Within r2SCAN meta-GGA, a neutral Cd-on-S antisite (site 1 of 4) in Cd4SnS4Se (space group R3m) (30-atom cell, from the pure elements) is found to have a defect formation energy of 3.50 eV. Within BEEF-vdW, a neutral vacant N site (next to 2 Hf and 4 Ti) in monoclinic MoTi$_4$HfN$_6$ (space group C2/m) (36-atom host supercell, chemical potentials taken from the elemental phases) (remark: doubtful: it includes the strain energy of another functional's geometry) is found to have a defect formation energy of 2.68 eV. Within r2SCAN meta-GGA, a neutral vacant Cu site (site 3 of 3) in orthorhombic Al$_8$Cu$_3$Ru (space group C222) (36-atom host supercell, chemical potentials taken from the elemental phases) is found to have a defect formation energy of 1.33 eV. A neutral vacant Mo site (site 3 of 3) in triclinic Mo$_3$TaSe$_6$Te$_2$ (space group P1) (24-atom host supercell, chemical potentials taken from the elemental phases) was studied in r2SCAN+rVV10, where its defect formation energy equals 4.21 eV. A neutral Ge-on-Ni antisite in Y2NiGe3 (space group P6/mmm) (24-atom cell, from the pure elements) was studied in HSE06 hybrid DFT (remark: doubtful: it includes the strain energy of another functional's geometry), where its defect formation energy equals 2.17 eV. A neutral vacant N site in tetragonal RaHN (space group I4mm) (24-atom host supercell, chemical potentials taken from the elemental phases) was studied in r2SCAN meta-GGA, where its defect formation energy equals 1.76 eV. Within r2SCAN meta-GGA, a neutral H interstitial defect in tetragonal Sr$_4$Ba$_5$ (space group I4/mmm) (27-atom supercell, Ba-rich conditions) is found to have a defect formation energy of -0.81 eV. Within DFT (PBEsol), a neutral vacant Pt site (next to 8 Fe and 4 Ni) in tetragonal Ni$_5$Pt$_3$Fe$_4$ (space group P4/mmm) (48-atom host supercell, chemical potentials taken from the elemental phases) is found to have a defect formation energy of 2.94 eV. Within HSE06 hybrid DFT, neutral interstitial Sr in trigonal NiSrTeO$_6$ (space group P312) (27-atom host supercell, chemical potentials taken from the elemental phases) (remark: doubtful: it includes the strain energy of another functional's geometry) is found to have a defect formation energy of -3.49 eV. Within HSE06 hybrid DFT, a neutral Pd vacancy in Pd2Ag2Al (space group I4/mmm) (25-atom cell, from the pure elements) (remark: doubtful: it includes the strain energy of another functional's geometry) is found to have a defect formation energy of 2.04 eV. A neutral Co-on-Pt antisite (next to 4 Co, 1 Cu and 7 Pt) in orthorhombic Cu$_2$Pt$_3$Co (space group Pmm2) (36-atom host supercell, chemical potentials taken from the elemental phases) was studied in r2SCAN meta-GGA, where its defect formation energy equals -0.01 eV. A neutral vacant Sn site (site 5 of 5) in monoclinic Sn$_5$Ge$_9$Si$_2$ (space group Cm) (48-atom host supercell, chemical potentials taken from the elemental phases) was studied in DFT (PBEsol) (remark: doubtful: it relaxed to a cell whose proportions differ from the given one's by over 8%), where its defect formation energy equals 1.88 eV. A neutral Mo-on-W antisite (site 3 of 3) in tetragonal MoW$_6$Ta (space group P4/mmm) (32-atom host supercell, chemical potentials taken from the elemental phases) was studied in HSE06 hybrid DFT (remark: doubtful: it includes the strain energy of another functional's geometry), where its defect formation energy equals -0.04 eV. A neutral Al-on-P antisite in NaAlPO4F (space group C2/c) (48-atom cell, from the pure elements) was studied in TM (remark: doubtful: it includes the strain energy of another functional's geometry), where its defect formation energy equals 4.48 eV. Within MACE-MPA-0 (machine-learned potential), a neutral B interstitial defect in cubic InPtBa$_2$O$_6$ (space group Fm$\bar{3}$m) (30-atom host supercell, chemical potentials taken from the elemental phases) is found to have a defect formation energy of -0.68 eV. A neutral vacant Cs site in rhombohedral LaCsSTe (space group R3m) (28-atom host supercell, chemical potentials taken from the elemental phases) was studied in DFT (PBEsol), where its defect formation energy equals 2.76 eV. Within vdW-DF-C09, a neutral As-on-Al antisite (site 4 of 7) in InAl7P6As2 (space group Cm) (32-atom cell, from the pure elements) (remark: doubtful: it includes the strain energy of another functional's geometry) is found to have a defect formation energy of 2.64 eV. Within HSE06 hybrid DFT, a neutral vacant Rh site in monoclinic Bi$_4$Au$_2$Rh (space group C2/m) (28-atom host supercell, chemical potentials taken from the elemental phases) (remark: doubtful: it includes the strain energy of another functional's geometry) is found to have a defect formation energy of 0.90 eV. Within DFT (PBEsol), a neutral vacant As site (site 2 of 3) in orthorhombic AlGa$_3$NAs$_3$ (space group Pmm2) (32-atom host supercell, chemical potentials taken from the elemental phases) is found to have a defect formation energy of 2.22 eV. A neutral vacant Ti site (site 2 of 2) in monoclinic Ti$_3$C$_2$O (space group C2/m) (36-atom host supercell, chemical potentials taken from the elemental phases) was studied in HSE06 hybrid DFT (remark: doubtful: it includes the strain energy of another functional's geometry), where its defect formation energy equals 4.92 eV. Within DFT (PBEsol), a neutral P vacancy (site 6 of 8) in In3Al5P8 (space group R3m) (48-atom cell, from the pure elements) is found to have a defect formation energy of 4.09 eV. A neutral vacant As site in trigonal AlTi$_6$As$_2$ (space group P31m) (27-atom host supercell, chemical potentials taken from the elemental phases) was studied in r2SCAN-L (remark: doubtful: it includes the strain energy of another functional's geometry), where its defect formation energy equals 4.26 eV. A neutral vacant Cs site in rhombohedral BiCsSTe (space group R3m) (28-atom host supercell, chemical potentials taken from the elemental phases) was studied in r2SCAN meta-GGA, where its defect formation energy equals 3.13 eV. A neutral Te vacancy (site 1 of 3) in a sheet of WMoSeTe3 (36-atom cell, from the pure elements) was studied in r2SCAN+rVV10+SOC (remark: doubtful: it includes the strain energy of another functional's geometry), where its defect formation energy equals 2.57 eV. A neutral Te-on-Se antisite in orthorhombic Cd$_5$Se$_2$Te$_3$ (space group Imm2) (30-atom host supercell, chemical potentials taken from the elemental phases) was studied in r2SCAN+SOC (remark: doubtful: it includes the strain energy of another functional's geometry), where its defect formation energy equals 0.39 eV. Within DFT (PBEsol), a neutral Zr vacancy in FeZrF6 (space group Fm-3m) (32-atom cell, from the pure elements) is found to have a defect formation energy of 10.39 eV. A neutral vacant N site (site 2 of 7) in monoclinic Al$_4$Ga$_4$N$_7$As (space group Cm) (32-atom host supercell, chemical potentials taken from the elemental phases) was studied in DFT (PBEsol), where its defect formation energy equals 2.99 eV. Within HSE06 hybrid DFT, a neutral Ga-on-P antisite (next to 4 Al) in orthorhombic Al$_4$GaIn$_2$P$_7$ (space group Imm2) (28-atom host supercell, chemical potentials taken from the elemental phases) (remark: doubtful: it includes the strain energy of another functional's geometry) is found to have a defect formation energy of 3.94 eV. Within r2SCAN+rVV10, a neutral Ga-on-Pt antisite in tetragonal GaPt$_2$Fe (space group I4/mmm) (32-atom host supercell, chemical potentials taken from the elemental phases) is found to have a defect formation energy of 1.29 eV. A neutral In-on-Ag antisite (next to 12 Ag) in Au3Ag5In4 (space group P3m1) (48-atom cell, from the pure elements) was studied in WC (remark: doubtful: it includes the strain energy of another functional's geometry), where its defect formation energy equals -0.47 eV. A neutral Nb-on-vanadium antisite (site 2 of 2) in orthorhombic NbTaV$_2$O$_8$ (space group Cmm2) (24-atom host supercell, chemical potentials taken from the elemental phases) was studied in DFT (PBEsol), where its defect formation energy equals 0.12 eV. Within r2SCAN meta-GGA, a neutral P interstitial in InAl3P4 (space group P-4m2) (64-atom cell, from the pure elements) is found to have a defect formation energy of 3.66 eV.